| Compound | Space group | Method | Result |
|---|---|---|---|
| CdH2P2O7 | C2/c | r2SCAN | stiffness coefficient c44 34.6 GPa; stiffness coefficient c55 38.2 GPa; stiffness coefficient c66 28.1 GPa; stiffness coefficient c15 -34.8 GPa; stiffness coefficient c25 -2.6 GPa; stiffness coefficient c35 -7.4 GPa |
| TmNi₄Cd | #216 | r2SCAN | stiffness coefficient c11 232 GPa; stiffness coefficient c12 112 GPa; stiffness coefficient c44 79.9 GPa |
| Fe₂Rh₃Pt₃ | #47 | r2SCAN | stiffness coefficient c11 365 GPa; stiffness coefficient c12 183 GPa; stiffness coefficient c13 203 GPa; stiffness coefficient c22 363 GPa; stiffness coefficient c23 192 GPa; stiffness coefficient c33 359 GPa |
| Au₂Ga₂Sb | #194 | r2SCAN | stiffness coefficient c11 109 GPa; stiffness coefficient c12 87.4 GPa; stiffness coefficient c13 65.1 GPa; stiffness coefficient c33 136 GPa; stiffness coefficient c44 22.3 GPa |
| Tl₄ZrS₄ | #2 | r2SCAN+rVV10 | stiffness coefficient c45 -0.5 GPa; stiffness coefficient c46 -1.8 GPa; stiffness coefficient c56 -1.1 GPa |
| V2W3 | P-1 | r2SCAN | stiffness coefficient c11 409 GPa; stiffness coefficient c12 192 GPa; stiffness coefficient c13 205 GPa; stiffness coefficient c22 404 GPa; stiffness coefficient c23 216 GPa; stiffness coefficient c33 387 GPa |
| BaPd₂Al₅ | #71 | r2SCAN | stiffness coefficient c44 42.0 GPa; stiffness coefficient c55 45.2 GPa; stiffness coefficient c66 64.4 GPa |
| NaYbP2S6 | P-1 | r2SCAN | stiffness coefficient c11 46.0 GPa; stiffness coefficient c12 13.4 GPa; stiffness coefficient c13 18.9 GPa; stiffness coefficient c22 47.9 GPa; stiffness coefficient c23 20.9 GPa; stiffness coefficient c33 45.5 GPa |
| Sr₂Mg₂Bi₃ | #12 | r2SCAN+rVV10 | stiffness coefficient c11 66.5 GPa; stiffness coefficient c12 17.4 GPa; stiffness coefficient c13 18.7 GPa; stiffness coefficient c22 72.6 GPa; stiffness coefficient c23 25.9 GPa; stiffness coefficient c33 61.1 GPa |
| La₃Ni₄Ga₄ | #217 | r2SCAN | stiffness coefficient c11 150 GPa; stiffness coefficient c12 69.3 GPa; stiffness coefficient c44 38.8 GPa |
| DyRh4B4 | P42/nmc | r2SCAN | stiffness coefficient c11 442 GPa; stiffness coefficient c12 144 GPa; stiffness coefficient c13 154 GPa; stiffness coefficient c33 424 GPa; stiffness coefficient c44 75.2 GPa; stiffness coefficient c66 98.6 GPa |
| MnAl₅ | #51 | r2SCAN | stiffness coefficient c11 181 GPa; stiffness coefficient c12 57.0 GPa; stiffness coefficient c13 39.0 GPa; stiffness coefficient c22 107 GPa; stiffness coefficient c23 64.6 GPa; stiffness coefficient c33 178 GPa |